DFT results

With PBEsol on rescaled r2SCAN geometries, we obtain for F in an interstitial position (F_i) in Os [#194] (F2 partial pressure of 1 bar, provided no compound precipitates) (remark: not checked against measurements) a log10 of the fluorine solubility (atoms per host atom) at 100 °C of -76.6, a log10 of the fluorine solubility (atoms per host atom) at 400 °C of -44.5 and a log10 of the fluorine solubility (atoms per host atom) at 800 °C of -29.6.